Simulation summary

| Crystal | Symmetry | System | Theory | Remark | Result | lab value |
|---|---|---|---|---|---|---|
| Sc2TaNbO8 | C2, #5 | - | RS-DDH | - | calculated largest energy gap near the Fermi level 5.374 eV; calculated E_gap (HOMO-LUMO) 5.374 eV | - |
| pyrochlore Bi2Pt2O7 | - | aluminum substituting for platinum, 1-in-8 replacement | PBEsol | - | calculated largest energy gap near the Fermi level 0.697 eV; calculated E_gap (HOMO-LUMO) 0.000 eV | - |
| beta-GaS | - | chromium substituting for gallium, 1-in-16 replacement | HSE06+D3(BJ) | - | calculated largest energy gap near the Fermi level 0.608 eV; calculated E_gap (HOMO-LUMO) 0.000 eV; net spin magnetisation per cell 3 μ_B; highest spin moment of any atom 3.320 μ_B | undoped GaS (P63/mmc): band gap = 2.5 eV |
| W4S7Te | Pm, #6 | selenium substituting for sulfur (site 7 of 7), 1-in-28 replacement | rVV10 | - | calculated largest energy gap near the Fermi level 0.770 eV; calculated E_gap (HOMO-LUMO) 0.770 eV | - |
| BaHOI | Pnma, #62 | - | HSE06 | - | calculated largest energy gap near the Fermi level 5.164 eV; calculated E_gap (HOMO-LUMO) 5.164 eV | - |
| In7GaSe6S2 | Pm, #6 | - | HSE06+D3(BJ) | - | calculated largest energy gap near the Fermi level 1.365 eV; calculated E_gap (HOMO-LUMO) 1.365 eV | - |
| Cu2CoGeS4 | I-42m | Zn substituting for Cu, 1 in 8 | HSE06 | not the ground state | calculated largest energy gap near the Fermi level 1.314 eV; calculated E_gap (HOMO-LUMO) 0.000 eV; net spin magnetisation per cell 11 μ_B; highest spin moment of any atom 2.381 μ_B | - |
| Mg2TiO4 | Pbam | - | AM05 | - | calculated largest energy gap near the Fermi level 2.516 eV; calculated E_gap (HOMO-LUMO) 2.516 eV | - |
| naquite (FeSi) | - | - | HSE06 | - | calculated largest energy gap near the Fermi level 1.470 eV; calculated E_gap (HOMO-LUMO) 1.470 eV | band gap = 0.05 eV (B20 (ε)) |
| HgZn7S4Te4 | P3m1 | neutral Zn vacancy (site 4 of 7), 48-atom cell | HSE06 | - | calculated largest energy gap near the Fermi level 0.565 eV; calculated E_gap (HOMO-LUMO) 0.000 eV | - |
| Mg3ZnSn2O8 | Imm2, #44 | neutral vacant oxygen site (next to 2 Mg, 1 Sn and 1 Zn), supercell of 28 atoms | AM05 | - | calculated largest energy gap near the Fermi level 1.256 eV; calculated E_gap (HOMO-LUMO) 1.256 eV | - |
| SiO2 | Ibam | H substituting for O (site 1 of 2), 1 in 36 | r²SCAN | - | calculated largest energy gap near the Fermi level 3.488 eV; calculated E_gap (HOMO-LUMO) 2.188 eV | undoped SiO2 (hexagonal, P3121): band gap = 8.9 eV (direct) |